Simulation summary

rev-vdW-DF2 gives atomic Mo adsorbed on Mo(321) precovered with 16.2 O per nm² (1.11 nm² cell) a nearest-neighbour distance from adsorbate Mo to surface Mo of 2.37 Å.